- monoclinic Mg$_5$HfAu$_6$ in C2/m, no. 12, (100)-oriented surface, 13.9 Å film: r2SCAN meta-GGA γ$_{surf}$ 0.9 J/m²
- BaRuO4 in P21/c, S substituting for O (site 4 of 4), 1 in 16: DFT (PBEsol) (remark: doubtful: the cell isn't fully relaxed) substitution energy 1.6 eV